DFT results

- TiCoNi$_{2}$Al$_{2}$ in Amm2: MACE-MPA-0 (machine-learned potential) shear modulus (Hill average) 53.77 GPa, Young's modulus (Hill average) 144.9 GPa, Poisson's ratio (Hill average) 0.347, longitudinal speed of sound in a polycrystal 6.124 km/s, transverse speed of sound in a polycrystal 2.962 km/s, elastic Debye temperature 426.4 K
- B1 InN: PBE shear modulus (Hill average) 95.22 GPa, Young's modulus (Hill average) 238.2 GPa, elastic constant C11 251.8 GPa, elastic constant C12 113.1 GPa, elastic constant C44 117.8 GPa, Poisson's ratio (Hill average) 0.251